With DFT (LDA), we obtain for YSc2In2N5 in Imm2, #44 (+1% biaxial strain in the (001) plane) an electron band mass of 0.27 m₀.
Calculations on TiSn3S8 in R-3m, #166 with DFT (r2SCAN) yield an electron band mass of 0.53 m₀.
With DFT (r2SCAN), we obtain for GaSc2BN4 in Pm, #6 (on the lattice of GaAl2BN4) an electron band mass of 0.60 m₀.
With DFT (LDA), we obtain for Pb2ZrSnO6 in Amm2 (-1% biaxial strain in the (100) plane) an electron band mass of 0.45 m₀.
Calculations on NaNbSe2 in P6_3/mmc, #194 (-2.4% biaxial strain in the (0001) plane) with DFT (r2SCAN) yield an electron band mass of 0.48 m₀.
With r2SCAN+rVV10, we obtain for Zn2GeO3 in P3m1, #156 an electron band mass of 0.29 m₀.
When SiO2 (amorphous) is measured, the electron mass is 0.5 m_e (film, tunnelling effective mass, thermally grown thin oxide, Fowler-Nordheim tunnelling). With DFT (PBE), we obtain for SiO2 in P6_422, #181 (+4.5% biaxial strain in the (0001) plane) an electron band mass of 0.51 m₀.
With SCAN, we obtain for CaBi2SnO6 in R-3, #148 (+1.5% biaxial strain in the (0001) plane) (remark: doubtful) an electron band mass of 0.58 m₀.
Calculations on an isolated sheet of B2PN (+1.6% uniaxial strain along a shortest lattice vector, other dimensions held) with DFT (PBE) (remark: doubtful: the differences between the cells may be largely numerical noise or rounding) yield an electron band mass of 0.56 m₀.
With PBEsol+D3(BJ), we obtain for a sheet of InS an electron band mass of 0.23 m₀.
Calculations on YInGa4Al2N8 in Pm, #6 (+2.4% uniaxial strain along [100]) with DFT (LDA) yield an electron band mass of 0.19 m₀.
Calculations on an isolated sheet of In4TeSeS2 (-1% uniaxial strain in its plane, at right angles to a shortest lattice vector) with GLLB-SC yield an electron band mass of 0.24 m₀.
With DFT (r2SCAN), we obtain for rock salt LiCl (+4.5% biaxial strain in the (110) plane) an electron band mass of 0.47 m₀.
With DFT (r2SCAN), we obtain for InAl5N6 in Cm, #8 (+2.4% biaxial strain in the (100) plane) an electron band mass of 0.28 m₀.
Calculations on BiSeI in Pnma (on the lattice of BiSI) with PBE+D3(BJ) yield an electron band mass of 0.24 m₀.
With DFT (PBEsol), we obtain for Na2TiMoO6 in R3 (-3% biaxial strain in the (0001) plane) (remark: doubtful) an electron band mass of 1.19 m₀.